Within ωB97X-D3(BJ), gaseous VCl4 (name: vanadium tetrachloride) is found to have a vibrational zero-point energy of 0.158 eV, a harmonic frequency of the softest vibrational mode of 74 cm^-1 and a largest harmonic wavenumber of 537 cm^-1.

Within ωB97X-D3(BJ), gaseous HfMe (name: methylhafnium) is found to have a vibrational zero-point energy of 0.876 eV, a harmonic frequency of the softest vibrational mode of 208 cm^-1 and a largest harmonic wavenumber of 3092 cm^-1.

Within ωB97X-D3(BJ), gaseous TiEtCl⁻ (quartet, rearranged, anion of: chloro(ethyl)titanium) (remark: a ground state's spin is unsure) is found to have a vibrational zero-point energy of 1.709 eV.

Within ωB97X-D3(BJ), gaseous Rh(acac)(cod)⁺ (doublet, cation of: (acetylacetonato)(1,5-cyclooctadiene)rhodium) is found to have a vibrational zero-point energy of 8.170 eV.

gaseous ZnEt2(OH2)⁺ (doublet, cation of: aquadiethylzinc) was studied in ωB97X-D3(BJ), where its vibrational zero-point energy equals 4.124 eV.

gaseous MoCl(CO)5 (name: pentacarbonylchloromolybdenum) was studied in ωB97X-D3(BJ), where its vibrational zero-point energy equals 1.130 eV.

gaseous SiMe2(OEt)2⁺ (doublet, cation of: diethoxydimethylsilane) was studied in ωB97X-D3(BJ), where its vibrational zero-point energy equals 5.872 eV.

Within ωB97X-D3(BJ), gaseous IrOBr⁺ (doublet, cation of: bromooxoiridium) is found to have a vibrational zero-point energy of 0.096 eV.

gaseous SiCl3(OiPr) (name: trichloro(isopropoxy)silane) was studied in ωB97X-D3(BJ), where its vibrational zero-point energy equals 2.875 eV.

gaseous CBr3I⁺ (doublet, rearranged, cation of: tribromoiodomethane) was studied in ωB97X-D3(BJ) (remark: the ion is at best metastable), where its vibrational zero-point energy equals 0.194 eV, its harmonic frequency of the softest vibrational mode equals 106 cm^-1 and its largest harmonic wavenumber equals 794 cm^-1.

Within ωB97X-D3(BJ), gaseous SiHBr2I (name: dibromoiodosilane) is found to have a vibrational zero-point energy of 0.342 eV, a harmonic frequency of the softest vibrational mode of 92 cm^-1 and a largest harmonic wavenumber of 2318 cm^-1.

gaseous RuH2F⁻ (triplet, anion of: fluorodihydridoruthenium) was studied in ωB97X-D3(BJ), where its vibrational zero-point energy equals 0.344 eV.